Calculated properties

| Formula | Space group | Method | Remark | ΔH_mix relative to CsAgPo (P4/nmm) and CsCuPo (P4/nmm) [meV/atom] |
|---|---|---|---|---|
| AgCu3Cs4Po4 | #121 | PBEsol0 | doubtful: it includes the strain energy of another functional's geometry | 5.195 |